DFT results

Calculations on the gas-phase dissociation Rh(hfac)(cod)⁺ → Rh(cod)⁺ + hfac (cod: 1,5-cyclooctadiene, hfac: hexafluoroacetylacetonato) with ωB97M-V//ωB97X-D3(BJ) (remark: not checked against measurements) yield an energy change on dissociation at 0 K of 3.15 eV.

Calculations on the gas-phase dissociation IrCp(N2)⁻ → IrCp⁻ + N2 with ωB97M-V//ωB97X-D3(BJ) (remark: not checked against measurements) yield an energy change on dissociation at 0 K of 1.42 eV.

Calculations on the gas-phase dissociation NEtMe⁺ (rearranged) → MeN=CH2 + CH3⁺ (parent molecule: ethylmethylaminyl radical) with ωB97M-V//ωB97X-D3(BJ) (remark: not checked against measurements) yield an energy change on dissociation at 0 K of 5.58 eV.

Calculations on the loss of neutral Al from gas-phase Al(OH2)⁺ to give H2O⁺ with ωB97M-V//ωB97X-D3(BJ) (remark: not checked against measurements) yield an energy change on dissociation at 0 K of 7.97 eV.